First-principles data

| Compound | Symmetry | Case | experiment | Functional | Remark | CBM depth below vacuum [eV] |
|---|---|---|---|---|---|---|
| HfTiO4 | I-4m2 | (100) surface, 3.9 Å film | - | r2SCAN | - | 3.4 |
| zinc blende GaN (110) | - | 11.3 Å thick layer | GaN (P63mc): electron affinity 4.1 eV (n-type) | WC | - | 4.4 |
| ferruccite (NaBF4) | - | (001)-oriented surface, 10.4 Å thick layer | - | r2SCAN | - | 0.9 |
| monoclinic Hg3Cd2ZnS3Te3 (010) | Cm, #8 | 6.5 Å thick layer | - | r2SCAN+rVV10 | - | 4.3 |
| monoclinic ordered In0.75Al0.25As (010) | Cm, #8 | 10.5 Å thick layer | - | revTPSS | - | 4.2 |
| trigonal Hg3SSeTe (11-20) | P3m1, #156 | 8.9 Å thick layer | - | PBE | - | 4.6 |
| orthorhombic ordered Hf0.5Zr0.5O2 (100) | Pmmn, #59 | 7.2 Å thick layer | - | PBE | - | 2.3 |
| CdGeN2 | - | slab model of the (11-20) surface, film thickness ~8 Å, plane indexed on the ordered lattice, Hg replacing the outermost Cd atoms | - | PBE | - | 5.0 |
| Co2SbAsS2 | P21 | (001) surface, 17.2 Å film | - | PW91 | - | 4.6 |
| trigonal ordered Mg0.5Zn0.5O (11-20) | P3m1, #156 | 8.2 Å thick layer | - | PW91 | - | 3.6 |
| rhombohedral InSbTe3 | R3m, #160 | free-standing 2D crystal, 1 monolayer | - | vdW-DF2 | doubtful | 5.1 |
| ordered Zr0.5Ti0.5Se0.5S2.5 | - | free-standing 2D crystal | - | PBEsol | doubtful | 5.2 |
| tetragonal SnS2 (110) | I-42d, #122 | 10.9 Å thick layer | SnS2 (P-3m1): electron affinity 4.24 eV | PBE | - | 5.1 |
| PtK2C2 | - | slab model of the (11-20) surface, ≈10-Å-thick layer, indices in the ordered crystal's lattice basis | - | LDA | - | 2.0 |
| monoclinic AgPS3 (010) | C2/m, #12 | 6.7 Å thick layer | - | LAK | - | 3.7 |
| orthorhombic SnS (010) | Pnma, #62 | 4.0 Å thick layer | SnS (Pnma): electron affinity 3.65 eV (single crystal, 300 K, XPS and IPES) | PBEsol | - | 4.0 |